Simulation summary

With vdW-DF2, we obtain for a neutral cadmium monovacancy (site 1 of 4) in Cd4Zn2S5Te in #8 (supercell of 24 atoms) (remark: doubtful: the moment doesn't fit the electron count, so bands are partly filled on this k-mesh) a net spin moment of the cell of 0.890 μB and a largest spin moment on one atom of 0.155 μB.